| compound | symmetry | system | method | remark | transverse ordinary magnetoresistance Δρ/ρ0 (three-axis mean, B × mean free path = 100 T·nm) [%] | transverse ordinary magnetoresistance Δρ/ρ0 (three-axis mean, B × mean free path = 1000 T·nm) [%] | orbital Δρ/ρ (B ∥ I, three-axis average, Bℓ = 100 T nm) [%] | orbital Δρ/ρ (B ∥ I, three-axis average, Bℓ = 1000 T nm) [%] |
|---|---|---|---|---|---|---|---|---|
| hexagonal Ag5Ba | P6/mmm | r2SCAN lattice parameters and atomic positions | r²SCAN + Boltzmann transport with a constant mean free path | not checked against measurements | 4.0 | 73 | 2.0 | 32 |
| tetragonal Pt2CaGe2 | P4/nmm | r2SCAN lattice parameters and atomic positions | HSE06 + Boltzmann transport with a constant mean free path | not checked against measurements | 2.9 | 74 | 0.82 | 13 |
| tetragonal CdZr | P4/nmm | r2SCAN lattice parameters and atomic positions | HSE06 + Boltzmann transport with a constant mean free path | not checked against measurements | 1.2 | 45 | 0.74 | 17 |
| HfSn | P213 | r2SCAN structure | r²SCAN + Boltzmann transport with a constant mean free path | not checked against measurements; the lattice has imaginary phonons at 295 K in one or more functionals | 0.88 | 37 | 0.55 | 18 |
| Ca2Pd3Sb4 | I4/mmm | r2SCAN structure | LAK + Boltzmann transport with a constant mean free path | not checked against measurements | 4.7 | 100 | 1.6 | 17 |
| orthorhombic Ga9Pd2Lu3 | Immm | crystal structure from r²SCAN, cell edges a, b, c in order of increasing length | PBEsol + Boltzmann transport with a constant mean free path | not checked against measurements | 3.7 | 80 | 1.4 | 20 |
| Y3NiAl3Ge2 | P-62m | r2SCAN structure | r²SCAN + SOC + Boltzmann transport with a constant mean free path | not checked against measurements | 2.0 | 50 | 0.85 | 14 |
| ScGe | Cmcm | r2SCAN structure, axes c < a < b | r²SCAN + Boltzmann transport with a constant mean free path | not checked against measurements | 0.58 | 26 | 0.32 | 14 |
| orthorhombic Zn2Sr | Imma | relaxed using the r2SCAN functional, a the shortest axis and b the longest | PBEsol + Boltzmann transport with a constant mean free path | not checked against measurements | 3.2 | 75 | 1.9 | 25 |
| L12 Ir3Ti | - | r2SCAN lattice parameters and atomic positions | r²SCAN + SOC + Boltzmann transport with a constant mean free path | not checked against measurements | 0.63 | 27 | 0.23 | 5.5 |
| cubic SnCu4Mg | F-43m | r2SCAN lattice parameters and atomic positions | PBEsol + Boltzmann transport with a constant mean free path | not checked against measurements | 1.3 | 60 | 0.43 | 12 |
| A15 IrMo3 | - | r2SCAN lattice parameters and atomic positions | r²SCAN + SOC + Boltzmann transport with a constant mean free path | not checked against measurements; the lattice has imaginary phonons at 295 K in one or more functionals | 2.9 | 64 | 1.1 | 15 |
| B19 RhMo | - | at the r2SCAN equilibrium geometry, lattice constants ordered b < a < c | r²SCAN + Boltzmann transport with a constant mean free path | not checked against measurements; the lattice has imaginary phonons at 295 K in one or more functionals | 0.88 | 21 | 0.28 | 5.3 |
| Heusler LuNi2Sn | Fm-3m | r2SCAN structure | HSE06 + Boltzmann transport with a constant mean free path | not checked against measurements | 1.0 | 32 | 0.74 | 21 |
| La7Ni3 | P63mc | r2SCAN structure | HSE06 + Boltzmann transport with a constant mean free path | not checked against measurements | 5.3 | 110 | 2.5 | 34 |
| monoclinic Bi2Ir | P21/c | at the r2SCAN equilibrium geometry, lattice constants ordered b < a < c | r²SCAN + SOC + Boltzmann transport with a constant mean free path | not checked against measurements; without dispersion, so weakly bound layers or chains may lie too far apart; its Fermi surface is small, so slight doping could change this greatly | 5.1 | 280 | 0.50 | 5.0 |